| compound | space group | system | method | remark | electron effective mass [m₀] |
|---|---|---|---|---|---|
| orthorhombic InGaAlN3 | Cmc2_1 | - | DFT (PBEsol) | - | 0.17 |
| rhombohedral SnSi6C7 | R3m | +1% equibiaxial strain in (11-20) | DFT (PBE) | - | 0.43 |
| monoclinic Sc3Al2N5 | C2/m | - | DFT (PBEsol) | - | 0.30 |
| monoclinic In2GaP3 | Cm | - | DFT (PBE) | - | 0.07 |
| InGaO3 II | - | - | DFT (PBE) | - | 0.20 |
| triclinic H12CuSnN2O6 | P-1 | +3% equibiaxial strain in (100) | rev-vdW-DF2 | doubtful | 3.42 |
| monoclinic Ga5Al3N8 | Cm | uniaxial [001] strain of -0.75% | GLLB-SC | - | 0.25 |
| trigonal InScAl2N4 | P3m1 | - | DFT (r2SCAN) | - | 0.30 |
| tetragonal KBiZr2O6 | P4/mmm | - | optB88-vdW | - | 0.46 |
| MgZnZr2O6 | Cm | - | rSCAN | doubtful | 1.70 |
| monoclinic Y2Ga3Al3N8 | Pm | lattice fixed to that of In2Ga3Al3N8 | DFT (PBE) | - | 0.26 |
| trigonal Y2AlN3 | P-3m1 | P = 8 GPa | DFT (LDA) | doubtful: the gap is so narrow that the bands may be inverted | 0.24 |
| Bi5Sb3Te12 | Pm | - | DFT (r2SCAN) | - | 0.28 |
| tetragonal KBa4P3O | I4/mcm | - | DFT (PBE) | - | 0.78 |
| monoclinic AgBiO2 | C2/c | - | DFT (r2SCAN) | - | 0.56 |
| thortveitite-type magnesium diarsenate | - | uniaxial [100] strain of +1% | DFT (PBE) | - | 0.39 |
| monoclinic InAlN2 | Cm | +0.8% equibiaxial strain in (001) | DFT (PBE) | - | 0.17 |
| alpha-lithium gallium oxide | R-3m | - | DFT (r2SCAN) | - | 0.42 |
| tetragonal NaGaTe2 | I-42d | - | GLLB-SC | - | 0.30 |
| rhombohedral La2PbHfO6 | R-3 | - | DFT (PBE) | - | 2.11 |
| NaScSn2O6 | I-42m | - | BLYP | - | 0.32 |
| rhombohedral ScSbSe2Te | R3m | - | PBE+D3(BJ) | - | 0.55 |
| rhombohedral ZnSc2TiO6 | R3 | - | DFT (PBE) | - | 1.91 |
| monoclinic YTaO4 (yttrium orthotantalate) | P2_1 | -1% equibiaxial strain in (001) | revPBE | - | 1.45 |